crystal	space group	case	functional	tensile modulus at low strain [GPa]
hafnia (HfO$_2$)	Pca2$_1$, no. 29	polar orthorhombic structure with a > c > b, pulled along [001], all other stress components relaxed to zero	DFT (r2SCAN)	360
niobium disilicide (NbSi$_2$)	P6$_2$22, no. 180	C40 structure, uniaxial tension along [0001], all other stress components relaxed	DFT (r2SCAN)	424
zinc sulphide (ZnS)	F$\bar{4}$3m, no. 216	tensile axis ∥ [110], all other σ$_{ij}$ = 0	DFT (r2SCAN)	99